Calculated properties

## Gd in place of Al at the 180° domain wall on (11-20) in wurtzite AlN, the armchair inversion boundary, charge 0, one defect per 107 Å² of wall
r²SCAN+rVV10 results
distance from Gd to its nearest bonded neighbor at the lowest-energy domain-wall site: 2.18 Å
Bader charge of Gd at its most stable site at the domain wall: 1.86 e
shortest Gd bond length in the preferred domain: 2.18 Å
q_Bader(Gd) in the preferred domain: 1.86 e